Computed values

With PBEsol, we obtain for the (110) surface of Fe2Co (I4/mmm) (9.9 Å film) a calculated band gap of 0.00 eV.